Calculated properties

1. monoclinic NbBiSr2O6 (space group C2/m, no. 12): DFT-PBEsol heat of formation -2.6 eV atom⁻¹
2. hexagonal MnAgS2 (space group P63/mmc, no. 194): WC (remark: doubtful: it includes the strain energy of another functional's geometry) heat of formation -0.4 eV atom⁻¹
3. trigonal Pt3SSe2Te3 (space group P3m1, no. 156): DFT-HSE06 (remark: doubtful: it includes the strain energy of another functional's geometry) heat of formation -0.4 eV atom⁻¹
4. rhombohedral PdNa2Br6 (space group R-3, no. 148): HSE06+D3(BJ) heat of formation -1.1 eV atom⁻¹
5. triclinic NiCu2Co2 (space group P-1, no. 2), P-1 ordering, 61% unlike pairs: MACE-MPA-0 (machine-learned potential) heat of formation 0.1 eV atom⁻¹
6. orthorhombic VTi3C3 (space group Cmcm, no. 63): BLYP (remark: doubtful: it includes the strain energy of another functional's geometry) heat of formation -0.8 eV atom⁻¹
7. orthorhombic NbHf3N4 (space group Fmmm, no. 69): DFT-r2SCAN heat of formation -1.8 eV atom⁻¹
8. wurtz-stannite MnCu2SiSe4: DFT-r2SCAN (remark: doubtful: it includes the strain energy of another functional's geometry) heat of formation -0.5 eV atom⁻¹
9. AgInOS (space group P21/c): MACE-MPA-0 (machine-learned potential) (remark: doubtful) heat of formation -0.8 eV atom⁻¹
10. monoclinic C13H10N4S5 (space group C2, no. 5): HSE06+D3(BJ) (remark: doubtful: it includes the strain energy of another functional's geometry) heat of formation 0.1 eV atom⁻¹
11. SbInO3 (space group Cm): MACE-MPA-0 (machine-learned potential) heat of formation -1.5 eV atom⁻¹
12. monoclinic ordered Sn0.2Si0.8C (space group Cm, no. 8): DFT-PBEsol heat of formation 0.0 eV atom⁻¹
13. tetragonal Al4CuIr5 (space group P4/mmm, no. 123): MACE-MPA-0 (machine-learned potential) heat of formation -0.7 eV atom⁻¹
14. monoclinic VPt2TeSe5 (space group Cm, no. 8): DFT-PBEsol heat of formation -0.4 eV atom⁻¹
15. monoclinic PbGa2Y3Ge (space group Cm, no. 8): DFT-r2SCAN heat of formation -0.8 eV atom⁻¹
16. orthorhombic ordered Ba0.5Ca0.5Mg2P2 (space group Cmme, no. 67): PET-MAD-S 1.6 (machine-learned potential) heat of formation -1.0 eV atom⁻¹
17. orthorhombic U3O8 (uranous-uranic oxide) (space group Cmmm, no. 65), input structure: Cmmm, No. 65: MACE-MPA-0 (machine-learned potential) heat of formation -3.4 eV atom⁻¹; vs measured: U3O8 (Amm2): formation enthalpy -3572 kJ/mol (298 K)
18. rhombohedral lanthanum gallium oxide (space group R-3c, no. 167): DFT-r2SCAN heat of formation -3.0 eV atom⁻¹
19. monoclinic TaCl3Br (space group C2/m, no. 12): DFT (LDA) heat of formation -1.6 eV atom⁻¹
20. Cu6MgGe (space group P4/mmm): rMS-RPBEl (remark: doubtful: it includes the strain energy of another functional's geometry) heat of formation 0.0 eV atom⁻¹
21. trigonal Ga6P2BiSb3 (space group P3m1, no. 156): SevenNet-0 (machine-learned potential) heat of formation -0.1 eV atom⁻¹
22. trigonal V2NbS2Se4 (space group P3m1, no. 156), FM state: rev-vdW-DF2 heat of formation -0.9 eV atom⁻¹
23. ordered ScSbS0.5Te2.5, two-dimensional crystal: DFT (LDA) (remark: doubtful: it includes the strain energy of another functional's geometry) heat of formation -0.7 eV atom⁻¹
24. monoclinic ordered HgSe0.125S0.375Te0.5 (space group C2, no. 5): DFT-PBEsol heat of formation -0.2 eV atom⁻¹
25. orthorhombic Cu3AsS4 (space group Pmc21, no. 26): DFT-PBEsol heat of formation -0.2 eV atom⁻¹; vs measured: Cu3AsS4 (enargite, Pmn21): formation enthalpy -179 kJ/mol (298.15 K)
26. tetragonal HgAu2SiSe4 (space group I-42m, no. 121): DFT-HSE06 heat of formation -0.2 eV atom⁻¹
27. hexagonal Mg3Pd2Y (space group P6/mmm, no. 191): DFT-HSE06 heat of formation -0.6 eV atom⁻¹
28. Pt3AuZn4 (space group P4/mmm): AM05 (remark: doubtful: it includes the strain energy of another functional's geometry) heat of formation -0.5 eV atom⁻¹
29. LuScTe2 (space group P-3m1): DFT-PBEsol heat of formation -1.2 eV atom⁻¹
30. monoclinic Mg2Sr3P4 (space group C2/m, no. 12): DFT-r2SCAN heat of formation -1.1 eV atom⁻¹
31. triclinic ordered Mg0.75Hg0.25TiN2 (space group P1, no. 1): vdW-DF2 (remark: doubtful: it includes the strain energy of another functional's geometry) heat of formation -1.2 eV atom⁻¹
32. orthorhombic Zn3Sc2Si (space group Fmmm, no. 69): optB88-vdW (remark: doubtful: it includes the strain energy of another functional's geometry) heat of formation -0.5 eV atom⁻¹